Simulation summary

We ran DFT-LDA on Zn$_{4}$Sb$_{3}$PI$_{4}$ (Cm) and found that its mixing energy relative to ZnSbI and ZnPI in the Cmcm structure is 2.582 meV/atom.

We ran HSE06+D3(BJ) on Zn$_{4}$SbP$_{3}$I$_{4}$ (Cm) (remark: doubtful: it includes the strain energy of another functional's geometry) and found that its mixing energy relative to ZnSbI and ZnPI in the Cmcm structure is -7.277 meV/atom.